Task: estimate the r2SCAN+rVV10 result for ZrPdTe4 (P2/m, #10).
Answer: crystal density 6.90 g/cc, decomposition energy (negative if stable) 121 meV/atom, cohesive energy Ec 3.99 eV/atom and total DOS at the Fermi energy 0.44 per eV per atom

Task: estimate the r2SCAN meta-GGA result for SiO2: α-quartz with 1 Al, 1 N and 1 H added, and 2 O and 1 Si removed, in charge state +2, structure 86d9e9.
Answer: E_rel (start = 0) -0.50 eV

Q: What does r2SCAN meta-GGA give for LaKO2 (R-3m, #166)?
A: The magnetization M is 0.00 Bohr magnetons per atom.

Q: What does PBEsol give for Si: the Si(001) surface with 3 N and 2 H added, structure 5b5701?
A: The E_rel (start = 0) is -0.54 eV.